Computed values

We ran LDA on a freestanding sheet of WTaTe$_{4}$ and found that its near-Fermi-level density of states (DOS, window half-width ≈ 0.4 eV) is 0.596 states/eV per atom.